ordered Mo0.25W0.75SiGe in #71 by DFT (r2SCAN) => mean distance from W to its 10 nearest neighbours 2.662 Å